Simulation summary

Crystal	Case	Theory	Calculated band gap [eV]
tungsten(IV) telluride	nanosheet, uniaxial ΔL/L0 = +3% along the in-plane direction orthogonal to a shortest lattice vector	optB86b-vdW	0.00